At the r2SCAN level, LaAuCdAs₂ in P3m1 shows a density of 8.033 g/cm³, a mean distance to the nearest neighbour of 2.739 Å, a lattice constant a of 4.422 Å, a lattice constant c of 7.301 Å and a mean distance from the Au site to its 3 nearest neighbours of 2.572 Å.